crystal & space group & system & functional & remark & result \\
\hline
Fe4PtNi3 & P4/mmm, No. 123 & - & GGA-PBEsol & - & electronic DOS in a window of about ±0.2 eV centered on the Fermi energy 0.653 states/eV per atom; spin polarization around the Fermi energy -34.89 %; largest on-site spin moment 2.625 μ_B \\
ordered Zr0.5Ti0.5Si & Pmmm, No. 47 & pressurized to 16 GPa & r²SCAN & - & electronic DOS in a window of about ±0.2 eV centered on the Fermi energy 0.426 states/eV per atom; Fermi-surface average of vF 5.841 10⁵ m/s \\
1T-TiSe2 & P-3m1 & - & r²SCAN & - & electronic DOS in a window of about ±0.2 eV centered on the Fermi energy 0.240 states/eV per atom; Fermi-surface average of vF 3.930 10⁵ m/s \\
AlB3N3As & Pmm2, No. 25 & - & DFT-LDA & doubtful: the k-mesh, or the interpolation on it, may be too coarse & electronic DOS in a window of about ±0.2 eV centered on the Fermi energy 0.105 states/eV per atom \\
MoSi2-type Hf2Cu & I4/mmm, No. 139 & +1.6% biaxial strain parallel to (001) & r²SCAN & - & electronic DOS in a window of about ±0.2 eV centered on the Fermi energy 0.509 states/eV per atom; Fermi-surface average of vF 3.808 10⁵ m/s; ΔE vs. the undeformed cell 5.170 meV per atom; average in-plane normal stress (+ tensile, − compressive) 2.846 GPa \\
TaMoN2 & P-3m1, No. 164 & - & r²SCAN & - & electronic DOS in a window of about ±0.2 eV centered on the Fermi energy 0.398 states/eV per atom; Fermi-surface average of vF 6.171 10⁵ m/s \\
ordered Si1.5Ge0.5C & P3m1, No. 156 & - & GGA-PBE & - & electronic DOS in a window of about ±0.2 eV centered on the Fermi energy 0.200 states/eV per atom \\
HfNbN2 & P4/mmm, No. 123 & - & GGA-PBEsol & - & electronic DOS in a window of about ±0.2 eV centered on the Fermi energy 0.417 states/eV per atom; Fermi-surface average of vF 8.839 10⁵ m/s \\